{"formula": "elemental silicon", "sg": "P63/mmc, No. 194", "case": "hexagonal-diamond structure, in tension along [10-10], other stresses relaxed", "xc": "r²SCAN", "remark": "not checked against measurements", "engineering tensile strain at the peak stress [%]": 22.5}
{"formula": "the aqueous cleavage of the Si-O bond of Si(CH3)2-O in the ring Si(CH3)2O(SiH2O) (a cluster model of a low-k organosilicate) by HF with H3O⁺", "case": "3 further explicit waters, etchant at 1 mol/L, its parts already together, associative path", "xc": "LC-ωPBE-D3(BJ)/SMD//B3LYP-D4", "remark": "this method missed its lab check", "Gibbs energy barrier at 25 °C (largest rise from the reactants or any minimum reached first) [kJ/mol]": 43.2, "log10 of the Eyring rate per bond in s⁻¹ (25 °C, 1 mol/L of preassociated etchant)": 5.2}
{"formula": "the reaction Rh(CH3C(O)CHC(CH2)O)(acac)2* → Rh(acac)2* + CH3C(O)CHC(CH2)O* on Rh(111) precovered with 23.5 B per nm²", "case": "1.57 nm² cell, acac: acetylacetonate", "xc": "rev-vdW-DF2", "remark": "the layer has a lower arrangement that the search missed; the surface itself rearranges; counts from the reactant's rearranged layer; the search may have missed a lower arrangement of the layer", "Rh-O distance in the transition state (breaking bond) [Å]": 2.61, "magnitude of the transition state's imaginary frequency (rigid slab) [cm-1]": 124, "net Bader charge on the adsorbate in the transition state [e]": -3.09, "zero-point correction to the forward barrier [eV]": -0.07}
{"formula": "atomic N adsorbed on zinc-blende ZnS(110), with one H2S for each top Zn, a third of them split into SH and H", "case": "coverage 0.82 per nm², reacted: NSH2 (with H2S from the surface, on Zn)", "xc": "RPBE-D3//r2SCAN+rVV10", "remark": "not checked against measurements; the surface is metastable, as it has a lower form; other products may be lower", "reactive adsorption energy from the gas (negative if exothermic) [eV]": -3.48}
{"formula": "amorphous In-Ga-Zn oxide (In:Ga:Zn = 1:1:2)", "case": "H atom (neighbours Zn at 1.60 Å (which has 3 O), Zn at 1.75 Å (4 O); nearest O at 2.58 and 2.63 Å) at an O vacancy holding one H (charge -1; as H on metal; the missing O was bonded to 1 Ga and 2 Zn; nearest metals Zn at 1.6 Å, Ga at 1.7 Å, Zn at 2.1 Å, Zn at 3.2 Å and Ga at 3.3 Å)", "xc": "LAK on r2SCAN geometries", "remark": "such values missed their lab check, which had only other elements; a learned potential made the glass; it may ionize in a larger cell; metals trap two of the electrons, and in HSE06 such forms are almost never as stable as charge +1", "quadrupole coupling C_Q of ²H [MHz]": 0.079, "field-gradient asymmetry η": 0.21}
{"formula": "amorphous In-Ga-O with In:Ga = 2:1", "case": "O atom (bonded to 3 In and 1 Ga; 3.10 Å from the defect) at interstitial H (charge -1; as a hydroxyl; nearest metals Ga at 2.4 Å, In at 2.5 Å, In at 2.7 Å, In at 2.9 Å and In at 3.0 Å)", "xc": "r²SCAN", "remark": "not checked against measurements; a learned potential made the glass; the structure isn't a minimum in HSE06; it may ionize in a larger cell; metals trap two of the electrons, and in HSE06 such forms are almost never as stable as charge +1; without the cell's charged background, about 0.2 eV higher per unit of positive charge; with the core hole its sign may differ", "initial-state O 1s binding-energy shift (relative to its element's mean in the defect-free film) [eV]": 0.22, "initial-state O 1s binding-energy shift (relative to the same atom without the defect) [eV]": 0.01}
{"formula": "non-crystalline In–Ga–Zn oxide with [In]:[Ga]:[Zn] = 5:1:3", "case": "In atom (bonded to 5 O at 2.04 to 2.38 Å), defect-free, melt-quenched sample 5", "xc": "r2SCAN with semicore states", "remark": "such values missed their lab check, which had only other elements; a learned potential made the glass", "quadrupole coupling C_Q of ¹¹⁵In [MHz]": 206}
{"formula": "Si-O bond rupture in the Si(CH2OH)(OH)2-OSiH3 model cluster by OH⁻(aq), representing a low-k film or a silane monolayer", "case": "associative pathway, 3 additional explicit waters, etchant concentration 1 mol/L", "xc": "LC-ωPBE-D3(BJ)/SMD//B3LYP-D4", "remark": "this method missed its lab check", "Gibbs energy barrier at 25 °C (largest rise from the reactants or any minimum reached first) [kJ/mol]": 52.0, "log10 of the Eyring rate per bond in s⁻¹ (25 °C, 1 mol/L of etchant)": 3.7}
{"formula": "a Ge dangling bond (backed by two Si and one Ge) with added OH near the interface of SiO2 on relaxed Si0.5Ge0.5(001)", "case": "1.4 Å into the Si0.5Ge0.5 from interface 1", "xc": "HISS", "remark": "one site in one model; the site was built around H, so may be tight; a lower structure may be missing; its depth differs with its charge; not checked against measurements", "passivation reaction energy (negative if exothermic) exchanging atoms with O2 molecules and H2 molecules (Fermi level at mid-gap of Si0.5Ge0.5) [eV]": -3.27, "passivation reaction energy (negative if exothermic) from H2O, releasing 1/2 H2 (Fermi level at mid-gap of Si0.5Ge0.5) [eV]": -0.51}
{"formula": "α-cristobalite SiO2(101) with 4.9 single silanols per nm²", "case": "band of the Si-O stretch of OH bonded to Si (mixed with the motion of the slab's own bonds; bend of OH bonded to Si; 2 modes per cell) at the reacting site before the step O-SiMe3* + GaMe3 → O-GaMe2* + SiMe4 (earlier: SiMe3(NMe2) binds at O-H and loses NMe2 as HNMe2), 1.6 nm² cell", "xc": "PBEsol", "remark": "not checked against measurements", "infrared intensity (per cell, field normal to the surface) [km/mol]": 2.8}
{"formula": "amorphous In-Ga-O with In:Ga = 1:5", "case": "O atom (neighbours Ga at 1.84 Å (which has 5 O), Ga at 1.87 Å (4 O), Ga at 1.97 Å (6 O)), defect-free, melt-quenched sample 8", "xc": "r2SCAN ΔSCF", "remark": "not checked against measurements; a learned potential made the glass", "core-level O 1s binding-energy shift (relative to its element's mean in the defect-free film) [eV]": -0.11}
{"formula": "a 5-atom Pd cluster on bare RuO2(110)", "case": "unreacted with the surface", "xc": "PBEsol", "remark": "the same calculation in r2SCAN+rVV10 missed its lab check; the slab's magnetism may be an artefact", "energy of the heaped or upright form less the flat-lying form [eV]": -0.82}
{"formula": "Zr2Al2O7 (amorphous)", "case": "one Ar atom, deepest energy well in a single cell, centered 2.23 Å from the closest atom of the undisturbed matrix, with a closest contact of 2.58 Å between Ar and O", "xc": "r2SCAN on r2SCAN+rVV10 geometries", "remark": "not checked against measurements; a learned potential made the glass; bonds of the glass change", "solution energy (from the free gas, negative if bound) [eV]": 1.62}
{"formula": "InP(110) + 16.3 Br/nm² (adsorbed on the bare surface)", "case": "A = 1.47 nm² per surface cell", "xc": "r2SCAN+rVV10", "remark": "a lower structure may exist; a rebuilt layer, which a real surface needn't reach; from a provisional projection", "mean ICOHP of the intact back bonds to In before the modification (surface P bonded to 1 Br of the added atoms) [eV]": -4.34, "mean ICOHP of the intact back bonds to In after the modification (surface P bonded to 1 Br of the added atoms) [eV]": -4.33}
{"formula": "reaction WH2Cp2(g) + 1/4 CH3CH(CH3)OH(g) → W(s) + 7/2 CH3CCH(g) + 1/4 CO(g)", "xc": "ωB97M-V with measured sublimation enthalpies", "remark": "this method missed its lab check", "reaction enthalpy at 298 K [eV]": 4.22}
{"formula": "non-crystalline In–Ga–Zn oxide with [In]:[Ga]:[Zn] = 4:1:1", "case": "Zn atom (bonded to 4 O; 3.46 Å from the defect) at an O vacancy (charge +2; the missing O was bonded to 2 In, 1 Ga and 1 Zn; nearest metals Zn at 2.2 Å, Ga at 2.3 Å, In at 2.5 Å, In at 2.5 Å and Ga at 3.2 Å)", "xc": "HSE06 on r2SCAN geometries", "remark": "such values missed their lab check; a learned potential made the glass; includes a lasting rearrangement of the glass", "quadrupole coupling C_Q of ⁶⁷Zn [MHz]": -13.6}
{"formula": "dissociation of adsorbed CH4 into adsorbed CH3 and H on the Al/Ru-terminated RuAl(110) surface", "xc": "RPBE//rev-vdW-DF2", "energy of the transition state relative to the gas-phase reactant [eV]": 0.88}
{"formula": "hydroxylated α-Al2O3 (0001) facet with bridge-bonded OH at a surface concentration of 15.3/nm²", "case": "C atom (in a molecule with no bond to the surface; bonded to H, 2 C and Ru; C-C 1.43 to 1.52 Å, C-Ru 2.16 Å; one of 4 alike) of intact adsorbed (benzene)(1,3-cyclohexadiene)ruthenium, surface coverage 0.73 nm⁻²", "xc": "PBEsol ΔSCF on r2SCAN+rVV10 geometries", "remark": "not checked against measurements", "core-level C 1s binding-energy shift (relative to C bonded to H, 2 C and Ru in gaseous Ru(C6H6)(chd), a mean over 4 such atoms) [eV]": -1.11}
{"formula": "hafnium zirconate", "sg": "P21, No. 4", "case": "Sc_Zr, ordered alloy", "xc": "HSE06", "distance from the Sc atom to its nearest neighbour, O (charge +1) [Å]": 2.01, "displacement of the Sc atom from the lattice site (charge +1) [Å]": 0.30, "distance from the Sc atom to its nearest neighbour, O (charge -1) [Å]": 2.06, "displacement of the Sc atom from the lattice site (charge -1) [Å]": 0.04}
{"formula": "one Ne guest atom on free-standing monolayer 1H-MoS2 with a top-and-bottom pair of V_S (closest possible)", "case": "at the transition state for permeation", "xc": "r2SCAN+rVV10", "remark": "bonds of the sheet break open", "harmonic wavenumber of the guest with the sheet held still (highest mode) [cm-1]": 362, "harmonic wavenumber of the guest with the sheet held still (2nd highest mode) [cm-1]": 270, "imaginary wavenumber along the path with the sheet held still [cm-1]": 224}
{"formula": "cubic ceric oxide", "case": "Li_Ce", "xc": "r²SCAN", "remark": "the spin is unsure", "unpaired electrons (charge +1)": 2, "unpaired electrons (charge 0)": 1, "unpaired electrons (charge -3)": 0.0, "local moment on the Li atom (charge +1, in its PAW sphere) [μB]": 0.00, "local moment on the Li atom (charge 0, in its PAW sphere) [μB]": 0.00}
{"formula": "an O vacancy near the interface of orthorhombic Hf0.5Zr0.5O2(100) on amorphous Al2O3", "case": "3.4 Å into the amorphous Al2O3 from interface 1, at a site bonded to 3 Al", "xc": "HISS", "remark": "one site in one model; a metastable level in HSE06; the defect moves or rebonds away from this site; a lower structure may be missing; the same calculation in HSE06 missed its lab check", "transition level above valence band of orthorhombic Hf0.5Zr0.5O2 (+2/+1) [eV]": 6.20}
{"formula": "reaction of ReF6 with HI to form ReF5I and HF in the gas phase", "xc": "CCSD(T)//ωB97X-D3(BJ)", "remark": "the same calculation in ωB97M-V missed its lab check on transition metals' reaction enthalpies; strong spin-orbit coupling is left out", "reaction enthalpy at 298 K [kJ/mol]": -4.7}
{"formula": "N adatom on Mo(110) precovered with 2.9 (CH3)3CN per nm²", "case": "lateral cell area: 1.75 nm²", "xc": "rev-vdW-DF2", "shortest bond from adsorbate N to surface Mo [Å]": 1.96}
{"formula": "the gas-phase protolysis Rh(EtCp)(CO)2 + CH3SH → Rh(CH3S)(CO)2 + EtCpH", "case": "EtCpH: 1-ethylcyclopentadiene", "xc": "ωB97X-D3(BJ)", "Rh-S distance (new bond in the first product) [Å]": 2.26, "Rh-S Mayer bond order (new bond in the first product)": 0.79, "Hirshfeld charge on the Rh in the first product [e]": 0.16, "H-C distance (new bond in the second product) [Å]": 1.11, "H-C Mayer bond order (new bond in the second product)": 0.92}
{"formula": "the gas-phase ligand exchange HfH3(CH3O) + AlH3 → HfH4 + AlH2(CH3O)", "xc": "transition-state theory with Eckart tunneling on r2SCAN-D4//ωB97X-D3(BJ)", "remark": "not checked against measurements; in ωB97M-V at 300 °C it's limited by the products' separation, so only an upper bound; overstated, as the saddle lies below the reactants; the pair may be trapped as a complex", "log10 of the rate constant in cm³ molecule⁻¹ s⁻¹ (100 °C, high-pressure limit)": -21.8, "log10 of the rate constant in cm³ molecule⁻¹ s⁻¹ (200 °C, high-pressure limit)": -19.1, "log10 of the rate constant in cm³ molecule⁻¹ s⁻¹ (300 °C, high-pressure limit)": -17.3, "log10 of the rate constant in cm³ molecule⁻¹ s⁻¹ (400 °C, high-pressure limit)": -16.1}
{"formula": "amorphous Ga-Zn-O with Ga:Zn = 5:1", "case": "Ga atom (bonded to 4 O and 1 H; to 5 O without the defect; 1.99 Å from the defect) at an O vacancy holding two H (charge +2; as one H on metal and a hydroxyl; the missing O was bonded to 3 Ga; nearest metals Ga at 1.8 Å, Ga at 2.0 Å, Ga at 2.2 Å, Ga at 3.1 Å and Zn at 3.6 Å)", "xc": "r²SCAN", "remark": "not checked against measurements; a learned potential made the glass; without the cell's charged background, about 0.2 eV higher per unit of positive charge; with the core hole its sign may differ", "initial-state Ga 1s binding-energy shift (relative to its element's mean in the defect-free film) [eV]": 0.51, "initial-state Ga 1s binding-energy shift (relative to the same atom without the defect) [eV]": 0.46}
{"formula": "titanium interstitial in amorphous Si4O5N2", "case": "defect charge +1, EF at mid-gap, mean over cells (lowest-energy site in each)", "xc": "PBEsol on r2SCAN geometries", "remark": "not checked against measurements; a learned potential made the glass", "solution energy (against bulk Ti) [eV]": 0.88, "solution energy (against a free Ti atom) [eV]": -4.94}
{"formula": "amorphous InGaZnO4 of low density (5.53 g/cm³)", "case": "Zn atom (bonded to 4 O; 2.42 Å from the defect) at interstitial H (charge +1; as a hydroxyl; nearest metals Ga at 2.3 Å, Zn at 2.4 Å, Zn at 2.5 Å, Zn at 2.5 Å and Ga at 2.9 Å)", "xc": "LAK on r2SCAN geometries", "remark": "such values missed their lab check; a learned potential made the glass", "quadrupole coupling C_Q of ⁶⁷Zn [MHz]": -34.5}
{"formula": "bare Ru(0001)", "case": "band of the rock of CH2 bonded to three Ru (mixed with the wag of CH2 bonded to three Ru; one mode per cell) at the reacting site after the step Me* → CH2* + H* (earlier: Me is adsorbed alone), 1.0 nm² cell", "xc": "PBEsol", "remark": "not checked against measurements; the product may have lower forms", "infrared intensity (per cell, field normal to the surface) [km/mol]": 0.5}
{"formula": "amorphous In-Zn-O with In:Zn = 1:5", "case": "O atom (bonded to 4 Zn; 3.77 Å from the defect) at interstitial H (charge -1; as a hydroxyl; nearest metals Zn at 2.4 Å, Zn at 2.4 Å, In at 2.6 Å, Zn at 2.7 Å and In at 2.9 Å)", "xc": "r²SCAN", "remark": "such values missed their lab check; a learned potential made the glass; it may ionize in a larger cell; metals trap two of the electrons, and in HSE06 such forms are almost never as stable as charge +1", "quadrupole coupling C_Q of ¹⁷O [MHz]": 1.24, "field-gradient asymmetry η": 0.63}
{"formula": "zinc-blende SiGe", "case": "Ni_Si, an ordered alloy, charge -2, spin 1, about C3v symmetry, nucleus: Ni with 4 Ge at 2.33 Å, part of the defect and with the most spin", "xc": "HSE06", "remark": "transition-metal guests' couplings missed their lab check; the orbital term is left out, and may be large", "axial ⁶¹Ni hyperfine coupling b (A∥ = a + 2b) [MHz]": 12.9}